DFT results

Within HSE06, the (100) facet of SrIr2Si2 (strontium iridium silicide) (I4/mmm) (4.1 Å film) is found to have a N(E) within ~0.2 eV of E_F of 0.472 states/eV per atom.